r2SCAN on r2SCAN+rVV10 geometries run on bare β-Si3N4(0001), surface N atom (bonded to 2 Si, and to Si of the adsorbate; 0.2 Å below the adsorbate-free surface's top heavy atom) beside reacted SiH3(NiPr2) (split into C6H14NSi (on N and Si), H (on Si) and 2 × H (on N)), coverage 0.67 per nm² (remark: the surface is metastable, as it has a lower form; other products may be lower) finished: N Bader charge (ground state) = -2.31 e, Q_Bader of N (final state, incl. core-hole charge) = -1.73 e
r2SCAN run on AlN (aluminium nitride), N vacancy next to Be substituting for Al (V_N–Be_Al), q = +2 finished: mean Bader charge on 2 N atoms at 3.3 Å from the defect centre = -2.39 e, mean Bader charge on 2 Al atoms at 3.5 Å from the defect centre = 2.40 e, mean Bader charge on 2 Al atoms at 3.7 Å from the defect centre = 2.40 e, Bader charge on a single N atom at 4.1 Å from the defect centre = -2.40 e, Bader charge on a single N atom at 4.2 Å from the defect centre = -2.40 e, Bader charge on a single N atom at 5.3 Å from the defect centre = -2.43 e